Simulation summary

r²SCAN+rVV10 gives Au(H5O2)(NO3)4·H2O (space group #15) an electron m* (∥ a) of 43 m_0. r²SCAN gives BaLa2PtO5 (space group #127) a conduction-band effective mass parallel to the ab plane of 0.66 m_0 and a me* along c of 1.3 m_0. r²SCAN predicts that RbAgHfF6 (space group #163) has a conduction-band effective mass parallel to the ab plane of 0.66 m_0 and a me* along c of 0.81 m_0. r²SCAN+rVV10 gives Rb2CaUSe4 (space group P2/m) an effective electron mass in the b direction of 2.2 m_0, a conduction-band effective mass at 4° from the a axis of 2.8 m_0 and a me* at 4° from the ab-plane normal of 35 m_0. r²SCAN gives Sr2NiH4 (space group #59) an effective electron mass in the b direction of 0.56 m_0, an electron m* (∥ a) of 1.0 m_0 and a me* along c of 2.8 m_0. r²SCAN predicts that inverse spinel magnesium orthostannate (space group #74) has an effective electron mass in the b direction of 0.32 m_0, a me* along c of 0.33 m_0 and an electron m* (∥ a) of 0.36 m_0. r²SCAN+U predicts that lithium chromate(V) (space group #19) has an electron m* (∥ a) of 14 m_0, a me* along c of 25 m_0 and an effective electron mass in the b direction of 46 m_0. r²SCAN+U gives CrVO4 (space group P2/c) an electron effective mass at 9° from the c axis of 1.1 m_0, an effective electron mass in the b direction of 1.9 m_0 and a mn* at 9° to the bc-plane normal of 2.5 m_0. r²SCAN+U+rVV10 gives Cs2KMn2Cl7 (space group I4/mmm) a conduction-band effective mass parallel to the ab plane of 1.8 m_0 and a me* along c of 30 m_0. r²SCAN predicts that Ca3B2N4 (space group #12) has an electron effective mass at 7° from the c axis of 0.70 m_0, an effective electron mass in the b direction of 1.2 m_0 and a mn* at 7° to the bc-plane normal of 1.8 m_0. r²SCAN+U+rVV10 predicts that Al2VCl8 (space group C2/c) has an effective electron mass in the b direction of 4.9 m_0. r²SCAN gives Rb3TlO3 (space group #12) an effective electron mass at 16° to the [101] direction of 0.43 m_0, an effective electron mass in the b direction of 0.46 m_0 and an effective electron mass at 10° to the [10−1] direction of 0.62 m_0. r²SCAN+rVV10 predicts that CsTlMgBr6 (space group #149) has a conduction-band effective mass parallel to the ab plane of 1.0 m_0 and a me* along c of 1.4 m_0. r²SCAN+U predicts that RbLaMnWO6 (space group #4) has an effective electron mass in the b direction of 1.1 m_0, an electron m* (∥ a) of 2.8 m_0 and a me* along c of 36 m_0. r²SCAN gives BiOF (space group Pnma) an effective electron mass in the b direction of 0.41 m_0, a me* along c of 0.65 m_0 and an electron m* (∥ a) of 2.7 m_0. r²SCAN+rVV10 gives ordered SrTe0.2Se0.8 (space group #87) a conduction-band effective mass parallel to the ab plane of 0.41 m_0 and a me* along c of 0.35 m_0.